DFT results

With PBEsol, we obtain for SnGaCuSe₄ (I-4, no. 82) ((001) plane strained biaxially by +2%) a volume of 25 Å³ per atom.